DFT results

We ran HSE06+D3 on H2HgNCl in Pmma, No. 51 (uniaxial [010] strain of -1%) and found that its lowest optical phonon frequency at Γ (imaginary shown as negative) is 39.32 cm^-1.
When the yttrium gallium aluminum nitride YGa2AlN4 in Pmm2, No. 25 (with the lattice vectors of ScGa2AlN4) is calculated with GGA-PBEsol, the ε_s is 11.0.
When the barium aluminum silver silicide BaAl2AgSi in I4mm, No. 107 is calculated with WC, the atomic volume is 21.8 Å³ per atom.
We ran PET-MAD-S 1.6 (machine-learned potential) on In2GaTe3 in P-3m1 (-2% biaxial strain in the (0001) plane) and found that its strain energy is 4.571 meV atom⁻¹ and its direction-averaged in-plane stress σ_ip (positive for tension) is -1.323 GPa.
When intermetallic CaHfPt2 in P4/mmm, No. 123 is calculated with mBEEF, the electronic DOS in a window of about ±0.2 eV centered on the Fermi energy is 0.506 states/eV per atom and the ⟨v_F⟩ is 5.881 10⁵ m/s.
We ran GGA-PBEsol on ScKSe2 in R3m and found that its atomic volume is 27.8 Å³ per atom.
We ran HSE06+BSE on AlBN2 in P3m1, No. 156 (at 5 GPa) and found that its real part of the complex refractive index at 589 nm with excitonic effects is 2.314.
We ran PBEsol+DMFT on MgSc2Pd3 in P4/mmm and found that its long-time d-shell moment in the paramagnet (maximum over sites) is 0.015 Bohr magnetons, its highest instantaneous on-site magnetic moment of the d electrons is 0.740 Bohr magnetons and its mass enhancement factor is 1.005.